At the MACE-MPA-0 (machine-learned potential) level, AuCo₂Sn₂ [Pmma] shows a lowest zone-center optical phonon frequency (negative if imaginary) of 46.09 1/cm.

According to PET-OMat-S (machine-learned potential), YCo₂P₂ [I4/mmm] has a lowest zone-center optical phonon frequency (negative if imaginary) of 167.8 1/cm.